Calculated properties

r2SCAN+rVV10 gives the reaction O-H* + Mo(NtBu)2(NMe2)2 → O-Mo(NtBu)2(NMe2)* + HNMe2 (Mo(NtBu)2(NMe2)2 = bis(tert-butylimido)bis(dimethylamido)molybdenum) at a full inhibitor layer of acetylacetone (enol) (bound by Hacac + OH* → C5H7O2* + H2O; 3.6 per nm²), less one molecule per cell, on amorphous Al$_2$O$_3$ surface with an OH density of 7.2 nm⁻² (1.11 nm² cell) (remark: not checked against measurements; a lower path may exist; one patch of a glass that a learned potential made; the slab has a lower form) a transition-state energy relative to the separated reactants of 0.85 eV and an E$_{TS}$(inhibited) − E$_{TS}$(uninhibited), each at its best site of 2.03 eV.

HSE06-D3(BJ)//r2SCAN+rVV10 with a CCSD(T) cluster correction gives the etch step (*O)SiF3 + CF2(g) → SiF3-CF2-*O (CF2 inserting into the Si-O back bond; once the site has reacted with 2 HF) on α-cristobalite SiO2(101) with 4.9 single silanols per nm² (1.63 nm² cell) (remark: r2SCAN+rVV10 missed its lab check on barriers) a ΔE‡ relative to the adsorbed reactants of 1.21 eV, a transition-state energy relative to the separated reactants of 0.87 eV and a reverse barrier of 1.34 eV.

RPBE//rev-vdW-DF2 gives the O-transfer step from adsorbed RuOF₃ to the Ru(0001) surface, RuOF₃* → RuF₃* + O* an E$_a$ from the adsorbed reactant of 0.46 eV.

r2SCAN+rVV10//rev-vdW-DF2 gives an intermetallic Mo$_3$Al(110) slab (Pm-3n, #223) (outer planes as cut: Mo2/Mo2/Al2/Mo2 at depths of 0.0/0.9/1.8/2.6 Å) (remark: not checked against measurements) a work function Φ of 4.6 eV.

RPBE on r2SCAN+rVV10 geometries gives a P4mm PbTiO$_3$(001) ferroelectric capacitor with SrO-terminated SrRuO$_3$(001) top and bottom electrodes in short circuit (17 cation planes thick, ending in TiO2, cubic perovskite SrRuO3 strained to fit the film, abrupt single-domain model, with Hf in place of all the outermost cations at its top interface) (remark: not checked against measurements) an energy difference between polarization states (up minus down) of 0.38 J/m².

PBE0-D3(BJ)//ωB97X-D3(BJ) gives the gas-phase dissociative ionization e⁻ + WH2F3 → WHF3⁺ + H + 2 e⁻ (remark: not checked against measurements) a 0 K thermochemical limit for the reaction of 10.71 eV.

r2SCAN predicts that P substituting for Al at the metastable form of the coincidence interface of RuAl(110) with O-terminated α-quartz SiO2(0001) (one solute atom per 1.26 nm², matched at 10:6 surface cells, rotated by 0°, SiO2 strained by 1.1% and -1%) (remark: not checked against measurements; an idealized interface, with no sites tried inside the SiO2; the partner has distorted; the clean interface may be only metastable; may not be fully relaxed; the host has moments that may be an artifact; the interface was relaxed in a higher electronic state) has an E$_{seg}$,min (from a substitutional site in bulk RuAl, negative if bound) of -0.46 eV.

r2SCAN+rVV10 gives the band of the rock of CH3 bonded to Si (the highest in wavenumber of 3 such; 3 modes per cell) at the reacting site after the step O-H* + SiMe3(NMe2) → O-SiMe3* + HNMe2 on hydroxylated MgO(111), with 13.1 bridging OH per nm² (0.9 nm² cell) (remark: such values missed their lab check in r2SCAN+rVV10; the product may have lower forms) a harmonic frequency ω of the band's lowest-frequency mode of 826 1/cm and a highest harmonic frequency in the band of 835 1/cm.

transition-state theory on r2SCAN+rVV10 predicts that the reaction Si-Si + H2O → Si-OH + H-Si of one molecule with one Si-Si bond in a-SiOₓ (x = 1.5, Si$_{44}$O$_{66}$ model) (at one 2.33 Å bond picked as typical, with the attacked Si bonded to 3 O and 1 Si, and the leaving Si to 1 O and 3 Si at angles of 104°, 108° and 114° to the bond) (remark: not checked against measurements; the glass is a bond-switching model; other bonds change too; the highest of 2 saddles; no tunnelling or back reaction) has a log10 of the attempt frequency in s⁻¹ at 900 °C, including the zero-point energy factor of 12.9.

r2SCAN predicts that Pt interstitial migration in titanium nitride (Ti$_2$N) (P4$_2$/mnm, #136) has a Pt magnetic moment at the saddle point of 0.0 Bohr magnetons, a transition-state relaxation volume of 16.7 Å^3, a closest Pt-Ti contact in the saddle-point configuration of 2.28 Å and a closest Pt-N contact in the saddle-point configuration of 2.62 Å.

r2SCAN predicts that WC-type TaN with O substituted on N sites at the (11-21) twin boundary (substituting on the most open N site, one solute atom per 0.66 nm²) (remark: not checked against measurements) has an E$_{seg}$ relative to a substitutional site in bulk TaN (negative if bound) of -0.25 eV.

ωB97M(2) with measured sublimation enthalpies gives conversion of one Mo(C$_6$H$_6$)$_2$(g) with 24 H$_2$O(g) to Mo(s), releasing 12 CO$_2$(g) and 30 H$_2$(g) (remark: the same calculation in ωB97M-V missed its lab check) a ΔH(298 K) of reaction of 8.00 eV.